DFT results

Task: estimate the r2SCAN result for CaLaPt8B2 in P6/mmm.
Answer: reflectance at a wavelength of 450 nm 49 %, reflectance at a wavelength of 550 nm 55 %, reflectance at a wavelength of 633 nm 59 % and reflectance at a wavelength of 650 nm 58 %

Task: estimate the r2SCAN+SOC result for LaYCu2O4 in P-3m1.
Answer: valence-band spin splitting 0.00 meV, linear-in-k valence-band spin-splitting parameter 0.00 eV Å, SOC-induced conduction-band spin splitting 0.00 meV and linear spin-splitting coefficient of the conduction band 0.00 eV Å

Q: What does r2SCAN give for Zr2AuN in Cmcm?
A: The interband contribution to ε_2 at 0.5 eV is 43, the interband contribution to ε_2 at 0.75 eV is 38, the interband contribution to ε_2 at 1 eV is 29, the interband contribution to ε_2 at 1.25 eV is 30, the interband contribution to ε_2 at 1.5 eV is 32 and the interband contribution to ε_2 at 2 eV is 22.

Task: estimate the r2SCAN shifted to the HSE06 gap result for Mg2HfSnO6 in R3.
Answer: n_⊥c (λ = 589 nm) 1.92 and refractive index along the c axis at 589 nm 1.89

Q: What does HSE06 give for Cs2PbMnF6 in Fm-3m?
A: The largest absolute integrated magnetization in any Mn atomic sphere is 4.28 μ_B.

Q: What does HSE06 give for Tl2WOF5 in I4mm?
A: The largest absolute integrated magnetization in any W atomic sphere is 0.36 μ_B.

Q: What does HSE06 give for K2UI2Br4 in C2/m?
A: The computed direct band gap is 2.84 eV.

Task: estimate the r2SCAN result for Cs3BiO4 in P-1.
Answer: energy above hull (E_hull) 0.0 meV per atom, cohesive energy 3.35 eV/atom, density 5.80 g/cm^3 and heat of formation with spin-orbit effects included -1.339 eV/atom

Q: What does r2SCAN give for Hf3Zr3AlSb2 in P-62m?
A: The NN Zr–Al separation is 2.71 Å, the NN Zr–Sb separation is 2.92 Å and the NN Hf–Al separation is 3.02 Å.

Task: estimate the r2SCAN result for HfMn2B2 in I4/mmm.
Answer: interband contribution to ε_2 at 3 eV 20 and interband contribution to ε_2 at 5 eV 7.6

Q: What does r2SCAN give for TiRh2Cu in Pmmn?
A: The unscreened intraband plasma energy is 4.23 eV, the lowest bare plasma energy over all polarisations is 4.05 eV, the first (lowest) plasmon energy is 9.56 eV, the solar absorptance of an opaque sample is 39 %, the T_lum (film thickness 10 nm) is 12 % and the bandwidth of hyperbolic dispersion is 0.00 eV.

Task: estimate the r2SCAN result for Ni2Pd2Pt in Immm.
Answer: interband contribution to ε_2 at 3 eV 12 and interband contribution to ε_2 at 5 eV 5.1

Q: What does r2SCAN give for Pd3PtGa in Pnma?
A: The interband contribution to ε_2 at 3 eV is 11 and the interband contribution to ε_2 at 5 eV is 6.1.

Task: estimate the r2SCAN result for the 121Sb Mössbauer spectrum of La2Pd4Ga3Sb in P-4m2.
Answer: Sb isomer shift relative to InSb 1.10 mm/s, e²qQ for Sb 6.72 mm/s, main component V_zz of the EFG tensor at Sb -15.3 ×10²¹ V/m² and electric field gradient asymmetry η at the antimony nucleus 0.00

Q: What does r2SCAN give for TiPd8Zn2 in Immm?
A: The Ti 3d projected DOS at the Fermi level (states/eV per Ti atom) is 0.72, the Pd 4d projected DOS at the Fermi level (states/eV per Pd atom) is 0.23 and the Zn 3d projected DOS at the Fermi level (states/eV per Zn atom) is 0.009.

Q: What does r2SCAN give for Na2SrMg(PO4)2 in C2/c?
A: The phosphorus 3p occupation number per atom is 1.0, the centroid of the occupied P 3p PDOS (E_VBM = 0) is -4.79 eV, the oxygen 2p occupation number per atom is 5.2 and the centroid of the occupied O 2p PDOS (E_VBM = 0) is -2.48 eV.

Task: estimate the HSE06 result for NaLiGeSe3 in Cmcm.
Answer: computed direct band gap 1.09 eV and computed band gap with SOC 0.86 eV

Task: estimate the r2SCAN+U result for La4NiCo3O12 in P-1.
Answer: magnetic moment on the nickel atom 1.57 μ_B

Task: estimate the HSE06 result for Cr4O(PO4)2 in P2_1/c.
Answer: computed direct band gap 3.49 eV

Q: What does r2SCAN give for Pd3BiP in Pnma?
A: The plasma frequency is 3.32 eV, the v_F,rms is 4.02 ×10⁵ m/s, the figure of merit ρ_0λ is 19.6 ×10⁻¹⁶ Ω m², the lowest plasma frequency ω_p is 3.20 eV, the plasma frequency along the direction where it is highest is 3.40 eV and the ρ × λ (best axis) is 18.6 ×10⁻¹⁶ Ω m².

Task: estimate the r2SCAN result for ScPtGaAl in Amm2.
Answer: bulk modulus B_0 127 GPa

Task: estimate the r2SCAN+U+rVV10 result for InV2Cl6 in P-31m.
Answer: CIELAB lightness L* 38, a* coordinate in CIELAB color space -1, yellowness (b*) -9 and chroma C* 9

Task: estimate the r2SCAN result for PdRuO4 in Cmmm.
Answer: mean ε2 over 800–2500 nm (interband only, no Drude term) 11

Q: What does r2SCAN give for YCuPH in P4/nmm?
A: The NN Y–H separation is 2.32 Å and the NN Cu–P separation is 2.39 Å.